[r2SCAN-D4//ωB97X-D3(BJ)] electron-impact cracking of RuH2Cl gas to RuHCl⁺ + H + 2e⁻ (remark: not checked against measurements; a species has a lower, rearranged form): thermochemical threshold energy at 0 K = 10.94 eV
[r2SCAN] amorphous In-Zn oxide (In:Zn = 2:1), O atom (bonded to 5 In at 2.23 to 2.43 Å), defect-free, quenched sample 2 (remark: such values missed their lab check; a learned potential made the glass): quadrupole coupling C_Q of ¹⁷O = 2.91 MHz, field-gradient asymmetry η = 0.60